Computed values

compound, space group, system, functional, remark, result
reactant complex of the gas-phase ligand exchange Ru(acac)2(CO)2 + Al(CH3)2Cl → Ru(acac)Cl(CO)2 + Al(acac)(CH3)2, -, singlet; acac: acetylacetonate, ωB97X-D3(BJ), -, r(Ru–O) of the scissile bond 2.07 angstrom; Mayer bond order of the Ru–O bond broken in the reaction 0.69; r(Al–Cl) of the scissile bond 2.18 angstrom; Mayer bond order of the Al–Cl bond broken in the reaction 0.96; separation of the ruthenium and chlorine atoms between which the reaction forms a bond 4.65 angstrom; Mayer bond order of the Ru–Cl bond formed in the reaction 0.00
Si2N2O on Si(001), -, "Si atom (bonded to 1 H at 1.47 Å, 1 O at 1.66 Å and 2 N at 1.70 to 1.71 Å; 2.1 Å from the defect's centre; 3.5 Å into the amorphous Si2N2O from the interface) at an N vacancy (charge 0; spin moment 1 μB; 2.7 Å into the amorphous Si2N2O from the interface) in a stack", r2SCAN ΔSCF on HSE06 geometries, atoms' shifts narrowly missed their lab check; one small model of the interface; the mean of any spin-split line; atoms move off their sites; the frozen core made Si's shifts 12% too large in test molecules, Si 2p BE shift vs. the same atom without the defect 0.03 eV
cubic O3Y2, -, "aluminum-vacancy pair (Al_Y–V_O), charge +1, spin 1/2, on the Y site with 6 O at a mean 2.28 Å, about C1 symmetry, nucleus: Y with 5 O at 2.20 to 2.39 Å, 4.04 Å from the atom with the most spin", HSE06, "hardly checked against measurements for such a metal; the orbital term is left out, and may be large; the isotropic part lacks core polarization", isotropic hyperfine constant a of yttrium-89 -64.0 MHz; anisotropic ⁸⁹Y hyperfine parameter b (A∥ = a + 2b) -5.36 MHz
transition state of the gas-phase protolysis Ru(Me-amd)2(CO)2 + HCOOH → Ru(Me-amd)(HCOO)(CO)2 + HMe-amd, -, "singlet path; HMe-amd: N,N'-dimethylacetamidine, Me-amd: N,N'-dimethylacetamidinate", ωB97X-D3(BJ), -, absolute value of the imaginary frequency 121 1/cm; net Hirshfeld charge on the first reactant moiety 0.43 e
vapor-phase abstraction reaction of Si(OCH3)4 with oxygen atoms producing Si(OCH2)(OCH3)3 and OH, -, -, ωB97X-D3(BJ), -, reaction entropy change ΔS at 298 K and a pressure of 1 bar 38.3 J/(mol K); zero-point vibrational energy contribution to the heat of reaction -15.6 kJ/mol
TaAl3, I4/mmm, "D022 structure, in uniaxial strain normal to (100), lateral lattice held", r2SCAN, past the first instability in r2SCAN, true tensile stress at 18% strain 30.1 GPa; true tensile stress at 21% strain 31.6 GPa; true tensile stress at 24% strain 32.2 GPa; true tensile stress at 27% strain 32.0 GPa; true tensile stress at 30% strain 31.3 GPa
"tetragonal (P42/nmc) ZrO2 with Mg on 3.12% of the cation sites, compensating vacancies on 1.56% of the O sites and uncompensated vacancies on 1.56% of the O sites", -, "stress-free, one quasi-random Zr31MgO62 cell", HSE06, not checked against measurements, computed electronic band gap (counting any defect levels) 2.05 eV
C, "Fd-3m, cubic", "cobalt on a lattice site, charge -2, spin 3/2, about Td symmetry, nucleus: C with 3 C at 1.49 Å and 1 Co at 1.78 Å, 1.78 Å from the atom with the most spin, mean of 4 alike", r2SCAN on HSE06 geometries, in a test radical the isotropic part was over 25% off the all-electron value, "isotropic ¹³C hyperfine coupling constant -0.67 MHz; dipolar part of the ¹³C hyperfine interaction, (A∥ − A_iso)/2 6.81 MHz"